First-principles data

r2SCAN meta-GGA run on CuSi2Sr [P21/m] finished: CIELAB lightness L* = 72, color coordinate a* = 1, CIE b* = -2, C* value in CIELAB color space = 2
r2SCAN meta-GGA run on ScSrZn17 [R3m] finished: CIELAB lightness L* = 84, color coordinate a* = -1, CIE b* = -5, C* value in CIELAB color space = 5
r2SCAN meta-GGA run on Al6C3N2 [R-3m] finished: CIELAB lightness L* = 53, color coordinate a* = 0.00, CIE b* = -2, C* value in CIELAB color space = 2
r2SCAN meta-GGA run on CuNiSn [P42/mmc] finished: CIELAB lightness L* = 73, color coordinate a* = -1, CIE b* = -2, C* value in CIELAB color space = 2
r2SCAN meta-GGA run on AlScZn [P-6m2] finished: CIELAB lightness L* = 74, color coordinate a* = 2, CIE b* = 9, C* value in CIELAB color space = 9
r2SCAN meta-GGA run on Au3Ca4Sn [R-3m] finished: CIELAB lightness L* = 86, color coordinate a* = -3, CIE b* = 23, C* value in CIELAB color space = 23
r2SCAN meta-GGA run on Ge2IrPd [P21/m] finished: CIELAB lightness L* = 74, color coordinate a* = -3, CIE b* = 0.00, C* value in CIELAB color space = 3
r2SCAN meta-GGA run on Al4IrSr [Cmcm] finished: CIELAB lightness L* = 81, color coordinate a* = 4, CIE b* = 4, C* value in CIELAB color space = 5
r2SCAN meta-GGA run on GaZn2 [Cmcm] finished: CIELAB lightness L* = 94, color coordinate a* = -1, CIE b* = -3, C* value in CIELAB color space = 3
r2SCAN meta-GGA run on LaNiSb [P63mc] finished: CIELAB lightness L* = 71, color coordinate a* = 2, CIE b* = 9, C* value in CIELAB color space = 9
r2SCAN meta-GGA run on CaSi2Sr2 [Immm] finished: CIELAB lightness L* = 76, color coordinate a* = -1, CIE b* = 4, C* value in CIELAB color space = 4
r2SCAN meta-GGA run on Au2Sn7Sr3 [P2/m] finished: CIELAB lightness L* = 82, color coordinate a* = 1, CIE b* = 5, C* value in CIELAB color space = 5
r2SCAN meta-GGA run on LaY2Al9 [R-3m] finished: CIELAB lightness L* = 83, color coordinate a* = 2, CIE b* = 0.00, C* value in CIELAB color space = 2
r2SCAN meta-GGA run on Y2NiGa7 [P4mm] finished: CIELAB lightness L* = 83, color coordinate a* = 0.00, CIE b* = 2, C* value in CIELAB color space = 2
r²SCAN+rVV10 run on SbSe3Te [P21/m] finished: CIELAB lightness L* = 71, color coordinate a* = 5, CIE b* = -1, C* value in CIELAB color space = 5
r2SCAN meta-GGA run on ScW4Mo5 [P4/mmm] finished: CIELAB lightness L* = 82, color coordinate a* = 1, CIE b* = 7, C* value in CIELAB color space = 7
r2SCAN meta-GGA run on B2RuW2 [Immm] finished: CIELAB lightness L* = 82, color coordinate a* = -1, CIE b* = 2, C* value in CIELAB color space = 2
r2SCAN meta-GGA run on HLi4Si2 [Cmmm] finished: CIELAB lightness L* = 63, color coordinate a* = -2, CIE b* = -2, C* value in CIELAB color space = 3
r2SCAN meta-GGA run on NTi4 [Cmmm] finished: CIELAB lightness L* = 77, color coordinate a* = 0.00, CIE b* = -1, C* value in CIELAB color space = 1
r2SCAN meta-GGA run on Ba3Mg9Zn2 [Immm] finished: CIELAB lightness L* = 84, color coordinate a* = 2, CIE b* = 0.00, C* value in CIELAB color space = 3
r2SCAN meta-GGA run on NiAs-type CrSb [P63/mmc] finished: CIELAB lightness L* = 76, color coordinate a* = -2, CIE b* = 2, C* value in CIELAB color space = 2
r2SCAN meta-GGA run on CGe2V4 [Pbam] finished: CIELAB lightness L* = 79, color coordinate a* = -1, CIE b* = 5, C* value in CIELAB color space = 5
r2SCAN meta-GGA run on Al2CoRu [P4/mmm] finished: CIELAB lightness L* = 74, color coordinate a* = 1, CIE b* = 7, C* value in CIELAB color space = 7
r2SCAN meta-GGA run on h-Al2Ti finished: CIELAB lightness L* = 79, color coordinate a* = -1, CIE b* = 7, C* value in CIELAB color space = 8
r2SCAN meta-GGA run on HfIr2Mg [Fm-3m] finished: CIELAB lightness L* = 77, color coordinate a* = 15, CIE b* = 12, C* value in CIELAB color space = 19
r2SCAN meta-GGA run on BNi2Rh [Cmcm] finished: CIELAB lightness L* = 84, color coordinate a* = 0.00, CIE b* = 6, C* value in CIELAB color space = 6
r2SCAN meta-GGA run on Cu6MgY12 [Im-3] finished: CIELAB lightness L* = 79, color coordinate a* = 2, CIE b* = 1, C* value in CIELAB color space = 2
r2SCAN meta-GGA run on Rh2SiY2 [C2/c] finished: CIELAB lightness L* = 75, color coordinate a* = 1, CIE b* = 2, C* value in CIELAB color space = 2
r2SCAN meta-GGA run on Au2Ga2La [P4/nmm] finished: CIELAB lightness L* = 81, color coordinate a* = -5, CIE b* = 11, C* value in CIELAB color space = 12
r2SCAN meta-GGA run on Hf4RuZn3 [P4/mmm] finished: CIELAB lightness L* = 79, color coordinate a* = 2, CIE b* = 2, C* value in CIELAB color space = 4
r2SCAN meta-GGA run on Ca2Cu4Ga3Ni [P-4m2] finished: CIELAB lightness L* = 87, color coordinate a* = 0.00, CIE b* = 5, C* value in CIELAB color space = 5
r2SCAN meta-GGA run on As2LiPdSr [I-4m2] finished: CIELAB lightness L* = 67, color coordinate a* = -1, CIE b* = -4, C* value in CIELAB color space = 5